Simulation summary

Within r2SCAN+rVV10, the reaction GeH3SiH3(g) + H* → SiH3* + GeH4(g) (exchange with a surface group; the molecule's Si atom gives one of its own H atoms to the leaving group, and takes the surface's) at a surface Si atom on Si(110) covered with adsorbed hydrogen (1.25 nm² cell) is found to have a zero-point energy correction to the activation barrier from the adsorbed state of -0.05 eV, a change in zero-point energy from the separated reactants to the transition state of -0.04 eV, a zero-point energy correction to the adsorption energy before reaction of 0.01 eV and a ZPE contribution to ΔE_rxn (separated products relative to separated reactants) of -0.01 eV.